First-principles data

According to PBEsol, InGaS3 in P61, hexagonal (-1% biaxial strain parallel to (0001)) has a mean electron mass of 0.21 electron masses.
At the PBEsol level, CsLuCl2Br2 in R3m, rhombohedral (at p = 1 GPa) shows a hole mass (harmonic mean over directions) of 1.841 m_e.
At the r2SCAN level, Pb2Ta2O7 in Fd-3m, cubic (same cell size and shape as Ca2Ta2O7) shows a shear modulus (Hill average) of 98.68 GPa, a Young's modulus (Hill average) of 259.3 GPa, an elastic constant C11 of 334.3 GPa, an elastic constant C12 of 181.0 GPa and an elastic constant C44 of 116.8 GPa.
At the HSE06+D3(BJ) level, C4F6 in R-3m, rhombohedral shows a theoretical smallest direct gap of 7.814 eV.
At the r²SCAN+SOC level, BaPt3Cu2 in P6/mmm, hexagonal (+2.4% [0001] uniaxial strain, lateral dimensions fixed) shows a density of states within about 0.2 eV of the Fermi level of 0.430 states/eV per atom, an energy relative to the unstrained cell of 7.023 meV/atom and a uniaxial stress, positive in tension of 5.304 GPa.
According to MACE-MPA-0 (machine-learned potential), AgBaOH in P4/nmm has a volume of 17 Å³ per atom.
According to PBEsol, SrBi2HfO6 in R3 has a volume of 15 Å³ per atom.
According to SCAN, CoTiCl6 in R-3, rhombohedral (same cell size and shape as MnTiCl6) has a theoretical band gap of 1.5 eV.
According to r2SCAN, CsKO8BrCl in R3m, rhombohedral has a median energy of the optical transitions of 11.88 eV.
At the LDA level, TaCoNi2Al4 in P4/mmm, tetragonal shows a net moment of 0.1 μB per atom.
At the HSE06 level, InHBr2 in I4/mcm, tetragonal shows an elastic constant C33 of 13.75 GPa, an elastic constant C44 of 4.45 GPa, a Poisson's ratio (Hill average) of 0.321, a longitudinal speed of sound in a polycrystal of 2.301 km/s, a transverse speed of sound in a polycrystal of 1.181 km/s and an elastic Debye temperature of 128.7 K.
At the PBEsol level, CuBi2S3F in P21/m, monoclinic shows a mean distance from the Cu site to its 8 nearest neighbours of 2.759 Å.